Crystal & Case & Functional & Remark & Result \\
\hline
oxygen vacancy with 2 incorporated fluorine atoms near the interface of amorphous Al$_2$O$_3$ on amorphous InGaZn$_4$O$_7$ & depth in a-InGaZn$_4$O$_7$ = 0.2 Å, relative to interface 2 & HISS & one site in one model; shallow levels aren't counted & stable charge state q for any E$_F$ in the a-InGaZn$_4$O$_7$ gap 0.00 e \\
wurtzite-structure GaN with 4.17% of its cation sites occupied by Nd & zero pressure, one Ga$_{46}$Nd$_2$N$_{48}$ SQS, single-domain state & DFT (PBEsol) & the same calculation in r2SCAN+rVV10 missed its lab check & d33 piezoelectric coefficient 3.4 pm/V; d31 piezoelectric coefficient -1.7 pm/V; d15 piezoelectric coefficient -3.9 pm/V; effective piezoelectric coefficient d33,f of a clamped film along c 2.37 pm/V \\
dissociative ionization of gaseous Zn(OAc) by electron impact yielding Zn⁺ + OAc + 2 e⁻ & - & ωB97M-V//ωB97X-D3(BJ) & not checked against measurements & thermodynamic threshold (T = 0 K) 11.52 eV \\
hydroxylated α-cristobalite SiO$_2$(101) (single silanols, 4.9 OH/nm²) & Ru atom (in H3N2Ru; bonded to 2 N, and to 2 O of the surface) of the adsorbed product of the step O-Ru(C5H5)* + N2H4 → O-Ru(NHNH2)* + CpH (earlier: RuCp2 binds at O-H and loses Cp as CpH), coverage = 0.61/nm2 & HSE06 ΔSCF on r2SCAN+rVV10 geometries & not checked against measurements; the product may have lower forms; about the mean of a spin-split line; less sure for a transition metal in a compound & core-level Ru 3d5/2 binding-energy shift (relative to Ru bonded to 10 C in gaseous RuCp2) 1.48 eV \\